Calculated properties

## Hf3S5Te (space group P31m)
rVV10 results
calculated VBM–CBM gap: 0.76 eV

## AlSb (aluminium antimonide) (space group P4$_{2}$/mnm), -1.5% uniaxial strain along [110]
DFT-PBEsol results
calculated lowest direct bandgap: 0.775 eV
measured: unstrained AlSb (zincblende, F-43m): smallest direct gap = 2.3 eV (295 K, critical point E0, electroreflectance)

## V$_{6}$Mo$_{3}$TiCr$_{2}$ (space group Immm)
PET-OMat-S (machine-learned potential) results
E$_{f}$: -0.05 eV atom⁻¹

## PtSi4C4Sn (space group P3m1), +1% biaxial strain in the (11-20) plane
DFT (r2SCAN) results
out-of-plane strain normal to (11$\bar{2}$0): -0.558 %

## CaMg3O4 (space group Cmmm)
hybrid DFT (HSE06) results
calculated VBM–CBM gap: 5.77 eV

## MgPtP (space group P-6m2), on the lattice of MgNiP
SCAN results
density of states within about 0.2 eV of the Fermi energy: 0.272 states/eV per atom
mean Fermi speed: 10.12 10⁵ m/s

## SrZrPd$_{2}$ (space group P4/mmm)
SevenNet-l3i5 (machine-learned potential) results
Hill-averaged shear modulus G$_{H}$: 16.72 GPa
Young's modulus (Voigt–Reuss–Hill average): 46.51 GPa
elastic stiffness coefficient c$_{11}$: 99.54 GPa
elastic stiffness coefficient c$_{12}$: 66.10 GPa
elastic stiffness coefficient c$_{13}$: 49.65 GPa
elastic stiffness coefficient c$_{33}$: 109.8 GPa

## Nb$_{4}$Cr (space group I4/m)
PET-OMat-S (machine-learned potential) results
volume per atom: 17.0 A^3/atom

## Ga$_{2}$PN (space group P4/mmm)
DFT (r2SCAN) results
remark: doubtful: the cell and its end members may not have kept one structure
excess enthalpy over a mechanical mixture of Fm$\bar{3}$m GaN and Fm$\bar{3}$m GaP: 435.9 meV atom⁻¹

## CuTaN2 (space group P4/mmm)
DFT (r2SCAN) results
density: 11.28 g cm⁻³
nearest-neighbor distance averaged over all atoms: 2.090 Å
unit cell dimension a: 3.098 Å
cell parameter along the c axis: 4.180 Å
average Cu-site bond length (6 nearest neighbors): 2.157 Å

## KGaO$_{2}$ (potassium metagallate) (space group P6$_{3}$/mmc)
MACE-MPA-0 (machine-learned potential) results
elastic stiffness coefficient c$_{44}$: 45.04 GPa
ν$_{VRH}$: 0.277
polycrystalline longitudinal elastic wave velocity v$_{l}$: 6.096 km/s
S-wave velocity of the polycrystalline material: 3.383 km/s
elastic-constant Debye temperature T$_{D}$: 482.7 K

## Mg$_{2}$Zn$_{4}$S$_{2}$TeSe$_{3}$ (space group C2)
DFT (LDA) results
harmonic average of the effective mass of holes over crystal directions: 0.340 m0
excess enthalpy over a mechanical mixture of Imm2 MgZn$_{2}$SSe$_{2}$ and Imm2 MgZn$_{2}$STe$_{2}$: -0.021 meV atom⁻¹

## TaTiCN (space group R3m)
DFT (r2SCAN) results
density of states within about 0.2 eV of the Fermi energy: 0.327 states/eV per atom
mean Fermi speed: 6.750 10⁵ m/s
direction-averaged Drude plasma frequency: 6.800 eV
basal-plane Drude plasma energy ħω_p: 7.498 eV
ħω_p,c: 5.126 eV
orientationally averaged ρλ figure of merit: 8.377 10⁻¹⁶ Ω m²

## Zn$_{4}$SbPN$_{6}$ (space group Cm)
mBJ results
electron effective mass: 0.29 m0

## W$_{2}$N (ditungsten nitride) (space group Pnnm), on the lattice of Nb2N
hybrid DFT (HSE06) results
calculated VBM–CBM gap: 0.00 eV

## TaNb2SiC4 (space group P3m1), at 4.5 GPa
DFT (LDA) results
volume per atom: 12.4 A^3/atom

## LiZnSO$_{4}$F (space group C2/c)
BEEF-vdW results
electron effective mass: 0.54 m0

## BSe (boron monoselenide) (space group R$\bar{3}$m), +1% biaxial strain in the (0001) plane
r2SCAN+D3(BJ) results
unit cell dimension a: 3.284 Å
density: 4.541 g cm⁻³
nearest-neighbor distance averaged over all atoms: 1.892 Å
min. Se–1NN distance: 2.104 Å
longest Se bond length in the first coordination shell: 2.104 Å

## Pt8Sn (space group I4/mmm)
PET-OMat-S (machine-learned potential) results
Hill-averaged shear modulus G$_{H}$: 37.80 GPa
Young's modulus (Voigt–Reuss–Hill average): 107.3 GPa
elastic stiffness coefficient c$_{11}$: 299.8 GPa
elastic stiffness coefficient c$_{12}$: 162.6 GPa
elastic stiffness coefficient c$_{13}$: 205.8 GPa
elastic stiffness coefficient c$_{33}$: 244.0 GPa

## CaCo$_{2}$GeP (space group I4mm), on the lattice of SrCo2GeP
r2SCAN+rVV10 results
density of states within about 0.2 eV of the Fermi energy: 0.435 states/eV per atom

## Hf3TaCN3 (space group P3m1)
TPSS results
density of states within about 0.2 eV of the Fermi energy: 0.235 states/eV per atom

## ordered Mg$_{0.5}$Zn$_{0.5}$Se (space group Pmn2$_{1}$)
WC results
E$_{f}$: -0.89 eV atom⁻¹

## PbCdSn$_{2}$Sb$_{4}$ (space group I$\bar{4}$)
PET-OMat-S (machine-learned potential) results
volume per atom: 39.2 A^3/atom

## Ba$_{2}$ZrTaO$_{6}$ (space group Fm$\bar{3}$m)
DFT-PBEsol results
E$_{f}$: -3.19 eV atom⁻¹